DFT results

LDA predicts that the point defect Ag_Si in monoclinic Cu2S3Si (space group #9) (1/6 substitution) (remark: doubtful: it includes the strain energy of another functional's geometry) has a substitutional energy of 2.24 eV.